Computed values

a free-standing (100) film of 2 cation layers cut from rutile (P42/mnm) SnO2, bare
functional: one-shot HSE06 on r²SCAN+rVV10 orbitals and geometries
remark: not checked against measurements; a one-shot gap may be too wide; the k-mesh can miss a band edge
χ (bulk CBM, two-surface average): 6.20 eV

(100) slab in vacuum with 8 cation layers cleaved from bulk rock-salt AlN (space group Fm-3m), bare
functional: HSE06 on r²SCAN+rVV10 geometries
remark: not checked against measurements; the k-mesh can miss a band edge
χ (bulk CBM, two-surface average): -0.82 eV

free-standing (-111) slab of monoclinic (P21/c) ZrO2 with 3 cation layers, bare
functional: r²SCAN+rVV10
remark: not checked against measurements; the k-mesh can miss a band edge
χ (bulk CBM, two-surface average): 3.01 eV

polar o-phase (Pca21) HfO2 (111) film with 4 layers of metal ions and vacuum on both sides, polar axis c, with 1 × (F⁻ added on the positive face and O replaced by F on the negative face) per 45 Å² cell
functional: one-shot HSE06 on r²SCAN+rVV10 orbitals and geometries
remark: not checked against measurements; the k-mesh can miss a band edge
electron affinity of the P+ face measured from the bulk EC: 2.45 eV
electron affinity (EA) based on the bulk conduction band edge, on the face with negative polarisation charge: 1.86 eV

a free-standing (111) film of 3 cation layers cut from polar orthorhombic (Pca21) Hf0.5Zr0.5O2, polar axis c, Hf and Zr in alternate planes, in-plane lattice relaxed, with areas as cut, bare
functional: one-shot HSE06 on r²SCAN+rVV10 orbitals and geometries
remark: not checked against measurements; the k-mesh can miss a band edge
electron affinity of the P+ face measured from the bulk EC: 1.65 eV
electron affinity (EA) based on the bulk conduction band edge, on the face with negative polarisation charge: 2.84 eV

a free-standing (01-12) film of 14 cation layers cut from α (corundum, R-3c) Al2O3, indexed on a 4.8 × 4.8 × 13.0 Å cell, bare
functional: r²SCAN+rVV10
remark: not checked against measurements; the k-mesh can miss a band edge
χ (bulk CBM, two-surface average): 0.13 eV

I41/amd TiO2 (anatase) as a freestanding (100) slab 8 cation layers thick, 2×1 cell, with 2 × (O replaced by 2 F) on each face per 72 Å² cell
functional: one-shot HSE06 on r²SCAN+rVV10 orbitals and geometries
remark: not checked against measurements; one-shot gaps come out too wide in this compound; the k-mesh can miss a band edge
χ (bulk CBM, two-surface average): 5.32 eV

C2/m β-Ga2O3 as a free-standing (100) film of 6 cation layers, indexed on a 12.2 × 3.0 × 5.8 Å cell, 2×1 cell, with 1 NH3 taken up on each face per 35 Å² cell
functional: r²SCAN+rVV10
remark: not checked against measurements; sensitive to the arrangement of H; the k-mesh can miss a band edge
χ (bulk CBM, two-surface average): 1.75 eV

(100) slab in vacuum with 5 cation layers cleaved from bulk rock-salt ZnO (space group Fm-3m), bare
functional: HSE06 on r²SCAN+rVV10 geometries
remark: not checked against measurements; the k-mesh can miss a band edge
χ (bulk CBM, two-surface average): 3.19 eV

a free-standing (101) film of 6 cation layers cut from rutile (P42/mnm) GeO2, 2×1 cell, with 1 H2O taken up on each face per 46 Å² cell
functional: r²SCAN+rVV10
remark: not checked against measurements; sensitive to the arrangement of H; the k-mesh can miss a band edge
χ (bulk CBM, two-surface average): 5.39 eV